At the HSE06 level, the point defect O_{i} in hexagonal La2O3 (P-3m1, No. 164) (charge +1, spin 1/2, about Ci symmetry, nucleus: La with 7 O at 2.29 to 2.73 Å, 2.58 Å from the atom with the most spin, mean of 2 alike) (remark: this charge is never the stable one; the isotropic part lacks core polarization) shows an isotropic ¹³⁹La hyperfine coupling a of -6.89 MHz and an axial ¹³⁹La hyperfine coupling b (A∥ = a + 2b) of 1.82 MHz.
At the HSE06 level, the point defect La_{Zr} in ordered Hf0.5Zr0.5O2 (Pc, No. 7) (polar orthorhombic phase, Hf and Zr in alternate (001) planes, charge 0, spin 1/2, about C1 symmetry, nucleus: La with 8 O at 2.30 to 2.94 Å, part of the defect, 2.32 Å from the atom with the most spin) (remark: a lower, rearranged state exists; the isotropic part lacks core polarization) shows an isotropic ¹³⁹La hyperfine coupling a of 121 MHz and an axial ¹³⁹La hyperfine coupling b (A∥ = a + 2b) of 48.8 MHz.